compound & system & theory & remark & N 1s core-level shift in the initial-state approximation, relative to the average for atoms inside the amorphous Si3N4 in the absence of the defect [eV] & final-state contribution to the N 1s core-level shift relative to the mean line inside defect-free amorphous Si3N4 [eV] \\
\hline
Si3N4 capped with SiO2 & N atom (bonded to 1 H at 1.01 Å and 2 Si at 1.71 to 1.75 Å; 5.1 Å from the defect's centre; 2.9 Å into the amorphous Si3N4 from the other interface) at an N vacancy (charge 0; spin moment 1 μB; 5.8 Å into the amorphous Si3N4 from the interface) in a stack & PBEsol ΔSCF on HSE06 geometries & atoms' shifts narrowly missed their lab check; one small model of the interface; atoms move off their sites; a lower structure may be missing & 0.01 & 0.41 \\